Simulation summary

| crystal | symmetry | method | result |
|---|---|---|---|
| Sc6Al4B9 | P-3m1, no. 164 | DFT-r2SCAN | shear modulus 95 GPa; Young's modulus 228 GPa |
| ZnAlAsTe | Pmn21, no. 31 | DFT-HSE06 | calculated band gap 2.07 eV |
| Mg5PtV12O36 | P-1 | DFT-r2SCAN | volume 11.5 Å³/atom |
| alpha-AgGaO2 | R-3m | HSE06+D3 | net magnetic moment 0.00 μB/atom |